First-principles data

We ran r²SCAN on the Ag-In compound Ag₄In₃ (space group I4/mmm, No. 139) and found that its average QTAIM atomic volume of Ag is 19.5 Å^3 and its average QTAIM atomic volume of In is 20.7 Å^3. When the potassium actinium plutonium oxide K₂AcPu₃O₁₂ (space group C2/m, No. 12) is calculated with r²SCAN+U, the average QTAIM atomic volume of K is 22.8 Å^3, the average QTAIM atomic volume of Ac is 20.7 Å^3, the average QTAIM atomic volume of Pu is 14.0 Å^3 and the average QTAIM atomic volume of O is 16.3 Å^3. We ran r²SCAN+rVV10 on the cesium silver titanium chloride CsAgTiCl₆ (space group P312, No. 149) and found that its average QTAIM atomic volume of Cs is 39.0 Å^3, its average QTAIM atomic volume of Ag is 19.6 Å^3, its average QTAIM atomic volume of Ti is 8.3 Å^3 and its average QTAIM atomic volume of Cl is 31.6 Å^3. When the Hf-Pt compound Hf₃Pt₄ (space group R-3, No. 148) is calculated with r²SCAN, the average QTAIM atomic volume of Hf is 12.4 Å^3 and the average QTAIM atomic volume of Pt is 21.8 Å^3. We ran r²SCAN on the scandium palladium bismuth antimonide Sc₂Pd₂BiSb (space group Pm, No. 6) and found that its average QTAIM atomic volume of Sc is 12.0 Å^3, its average QTAIM atomic volume of Pd is 23.3 Å^3, its average QTAIM atomic volume of Bi is 31.3 Å^3 and its average QTAIM atomic volume of Sb is 29.5 Å^3. When Na₃PaGe₂Te₆ (space group C2/m, No. 12) is calculated with r²SCAN+rVV10, the average QTAIM atomic volume of Na is 10.2 Å^3, the average QTAIM atomic volume of Pa is 22.3 Å^3, the average QTAIM atomic volume of Ge is 20.1 Å^3 and the average QTAIM atomic volume of Te is 44.4 Å^3. We ran r²SCAN+rVV10 on C₁₆H₁₆ClNO₃S (space group P2₁, No. 4) and found that its average QTAIM atomic volume of C is 8.9 Å^3, its average QTAIM atomic volume of H is 6.6 Å^3, its average QTAIM atomic volume of O is 16.9 Å^3, its average QTAIM atomic volume of N is 10.5 Å^3, its average QTAIM atomic volume of S is 26.6 Å^3 and its average QTAIM atomic volume of Cl is 30.7 Å^3. We ran r²SCAN on the Co-Ni-Pt compound Co₄NiPt (space group Pmmm, No. 47) and found that its average QTAIM atomic volume of Co is 10.5 Å^3, its average QTAIM atomic volume of Ni is 11.1 Å^3 and its average QTAIM atomic volume of Pt is 16.6 Å^3. When the barium titanium sulfide Ba₂TiS₄ (space group Pnma, No. 62) is calculated with r²SCAN+rVV10, the average QTAIM atomic volume of Ba is 27.1 Å^3, the average QTAIM atomic volume of Ti is 9.8 Å^3 and the average QTAIM atomic volume of S is 31.7 Å^3. We ran r²SCAN on the La-Mn-Ni compound La₂Mn₂Ni₁₅ (space group R-3m, No. 166) and found that its average QTAIM atomic volume of La is 19.2 Å^3, its average QTAIM atomic volume of Mn is 11.1 Å^3 and its average QTAIM atomic volume of Ni is 12.5 Å^3. We ran r²SCAN on the Au-Sn compound AuSn (space group Pnma, No. 62) and found that its average QTAIM atomic volume of Au is 23.5 Å^3 and its average QTAIM atomic volume of Sn is 20.5 Å^3. When C₁₃H₁₃F₃N₂O₂ (space group P-1, No. 2) is calculated with r²SCAN+rVV10, the average QTAIM atomic volume of C is 8.7 Å^3, the average QTAIM atomic volume of H is 6.3 Å^3, the average QTAIM atomic volume of O is 16.0 Å^3, the average QTAIM atomic volume of N is 12.6 Å^3 and the average QTAIM atomic volume of F is 15.2 Å^3.